1. tetragonal Sn2SbTaO6 (P4/mmm, No. 123), 8 GPa: PET-MAD-S 1.6 (machine-learned potential) volume 13.5 Å³ per atom
2. monoclinic ordered Ta0.5Nb2.5Mo3Al2 (C2, No. 5), biaxial ε∥ = -1.2%, (001) plane: GGA-PBE volume 16.1 Å³ per atom
3. hexagonal AgAl (P-6m2, No. 187): BLYP density of states within about 0.2 eV of the Fermi level 0.297 states/eV per atom, mean Fermi velocity 10.11 10⁵ m/s, Drude plasma energy (mean over directions) 7.296 eV, Drude plasma energy (in the basal plane) 7.453 eV, Drude plasma energy (along c) 6.971 eV, resistivity times mean free path, ρλ (mean over directions) 10.94 10⁻¹⁶ Ω m²
4. tetragonal Sr3Ru2O5Br2 (I4/mmm, No. 139), biaxial ε∥ = +3%, (001) plane: r²SCAN density of states within about 0.4 eV of the Fermi level 0.549 states/eV per atom
5. GaAlNAs (P3m1), on the lattice of GaAlNP: r²SCAN (remark: doubtful) density of states within about 0.2 eV of the Fermi level 0.106 states/eV per atom
6. cinnabar-type CdTe, in the unit cell of HgTe: r²SCAN bulk modulus 37 GPa; vs experiment: unstrained CdTe (F-43m): bulk modulus = 42.1 GPa
7. cubic Sn5C3 (P-43m, No. 215): PET-MAD-S 1.6 (machine-learned potential) Vickers hardness (empirical estimate) 6.138 GPa, longitudinal speed of sound in a polycrystal 4.693 km/s, transverse speed of sound in a polycrystal 2.506 km/s, elastic Debye temperature 306.1 K
8. trigonal ordered In0.5Ga0.5P0.75Sb0.25 (P3m1, No. 156): rev-vdW-DF2 density 4.773 g/cm³, mean distance to the nearest neighbour 2.507 Å, lattice constant a 4.122 Å, lattice constant c 13.80 Å, mean distance from the P site to its 4 nearest neighbours 2.499 Å
9. LaBiAl2O6 (R32): GGA-PBE hole mass (harmonic mean over directions) 1.870 m_e
10. trigonal NbAsBr (P3m1, No. 156): PBE+D3(BJ) density of states within about 0.2 eV of the Fermi level 0.708 states/eV per atom, mean Fermi velocity 3.644 10⁵ m/s
11. trigonal WTa3N4 (P-3m1, No. 164), in the unit cell of WMo3N4: DFT-LDA theoretical band gap 0.00 eV
12. trigonal BAlSb2 (P3m1, No. 156): HSE03 theoretical band gap 0.00 eV
13. tetragonal Cu2GeO4 (I-42m, No. 121): HSE theoretical band gap 0.00 eV
14. Ga3AsSb2 (I-4m2): GGA-PBEsol volume 26.6 Å³ per atom
15. monoclinic TiSnS4 (Pc, No. 7), biaxial ε∥ = +1.2%, (001) plane: PET-OMat-S (machine-learned potential) (remark: doubtful: it relaxed to a cell whose proportions differ from the given one's by over 8%) energy relative to the unstrained cell 0.979 meV/atom, mean in-plane stress, positive in tension 0.559 GPa
16. tetragonal SnSiTe (P4/nmm, No. 129): rev-vdW-DF2 bulk modulus 38 GPa